First-principles data

r²SCAN+D3(BJ) gives trigonal BiAs2Te3 (No. 164) a lattice constant a of 4.151 Å, a unit-cell parameter c of 23.24 Å, a ρ of 7.100 g cm⁻³, a mean distance to the closest neighbouring atom of 2.901 Å, a minimum first-shell distance around Te of 2.839 Å and a longest Te bond length in the first coordination shell of 3.225 Å.

DFT (r2SCAN) predicts that tetragonal Y2PdMn3Ga4 (No. 115) has an enthalpy of formation of -0.48 eV atom⁻¹.

PET-OMat-S (machine-learned potential) predicts that rhombohedral MnPdS2 (No. 166) has a C44 of 24.06 GPa, a ν_H of 0.314, a longitudinal sound speed in the polycrystalline material of 5.062 km s⁻¹, a polycrystalline shear wave velocity of 2.638 km s⁻¹ and a Debye temperature from elastic constants of 345.1 K.

SCAN+rVV10 predicts that cubic PdF2 (No. 225) has an enthalpy of formation of -1.02 eV atom⁻¹. Experiment gives PdF2 (phase not stated) a formation enthalpy of -112 kcal/mol (298 K).

CHGNet 0.3.0 (machine-learned potential) gives monoclinic B6As5Sb (No. 8) (+2% biaxial strain parallel to (001), zero out-of-plane strain) an energy difference ΔE with respect to the unstrained lattice of 10.55 meV per atom and an average in-plane stress (σ_xx + σ_yy)/2 (tensile > 0) of 5.745 GPa.

rVV10 gives trigonal ordered NbPtSe2.5Te1.5 (No. 156) a bulk modulus B_0 of 41 GPa.

MS-B86bl predicts that tetragonal MnCo2In3 (No. 123) (remark: doubtful: it includes the strain energy of another functional's geometry) has an enthalpy of formation of 0.13 eV atom⁻¹.

hybrid DFT (HSE06) predicts that cubic CoNi5Te8 (No. 216) has a calculated E_g of 0.00 eV.